{"formula": "YPdAuSn", "sg": "F-43m", "xc": "r2SCAN", "E_form [eV atom⁻¹]": -0.78}
{"formula": "W2Ru5GaB2", "sg": "P4/mbm", "xc": "r2SCAN", "E_form [eV atom⁻¹]": -0.32}
{"formula": "CuMg14VO16", "sg": "Pmmm", "xc": "r2SCAN+U", "E_form [eV atom⁻¹]": -2.85}
{"formula": "CrRuPt2", "sg": "P4/mmm", "xc": "r2SCAN", "E_form [eV atom⁻¹]": -0.18}
{"formula": "Rb2AgRuBr6", "sg": "C2/m", "xc": "r2SCAN+rVV10", "E_form [eV atom⁻¹]": -1.05}
{"formula": "Rb2Np2Se5", "sg": "Cmce", "xc": "r2SCAN+rVV10", "E_form [eV atom⁻¹]": -1.57}
{"formula": "CaCePa2O8", "sg": "I-4m2", "xc": "r2SCAN", "E_form [eV atom⁻¹]": -3.84}
{"formula": "Tl2AcNpSe4", "sg": "P2/m", "xc": "r2SCAN+rVV10", "E_form [eV atom⁻¹]": -1.49}
{"formula": "Fe6AlGe", "sg": "P-6m2", "xc": "r2SCAN", "E_form [eV atom⁻¹]": -0.08}
{"formula": "PbIn2Br8", "sg": "C2/c", "xc": "r2SCAN+rVV10", "E_form [eV atom⁻¹]": -0.96}
{"formula": "Rb3KIn2I6", "sg": "C2/m", "xc": "r2SCAN+rVV10", "E_form [eV atom⁻¹]": -1.28}
{"formula": "La6YS8", "sg": "Fm-3m", "xc": "r2SCAN+rVV10", "E_form [eV atom⁻¹]": -2.46}
{"formula": "Ag2Ta2(P2O7)3", "sg": "P63/m", "xc": "r2SCAN", "E_form [eV atom⁻¹]": -2.32}
{"formula": "Ra2OBrF", "sg": "P3m1", "xc": "r2SCAN+rVV10", "E_form [eV atom⁻¹]": -3.06}
{"formula": "YMg11Au", "sg": "C2/m", "xc": "r2SCAN", "E_form [eV atom⁻¹]": -0.15}
{"formula": "Na5Mg2Tl4", "sg": "P2/m", "xc": "r2SCAN", "E_form [eV atom⁻¹]": -0.12}
{"formula": "C11H17ClPd", "sg": "P-1", "xc": "r2SCAN+rVV10", "E_form [eV atom⁻¹]": -0.12}
{"formula": "NaAgCrBr6", "sg": "P312", "xc": "r2SCAN+U+rVV10", "E_form [eV atom⁻¹]": -0.88}
{"formula": "LaPd3PtB", "sg": "P6/mmm", "xc": "r2SCAN", "E_form [eV atom⁻¹]": -0.71}
{"formula": "Na3Al2As3", "sg": "Cmcm", "xc": "r2SCAN", "E_form [eV atom⁻¹]": -0.65}
{"formula": "Ca2TaIr3", "sg": "P63/mmc", "xc": "r2SCAN", "E_form [eV atom⁻¹]": -0.62}
{"formula": "Rb3Sm2HoTe6", "sg": "C2/m", "xc": "r2SCAN+rVV10", "E_form [eV atom⁻¹]": -1.66}
{"formula": "Cs3Mn3V4O16", "sg": "P-1", "xc": "r2SCAN+U", "E_form [eV atom⁻¹]": -2.33}
{"formula": "GaCr2VO6", "sg": "R3", "xc": "r2SCAN+U", "E_form [eV atom⁻¹]": -2.35}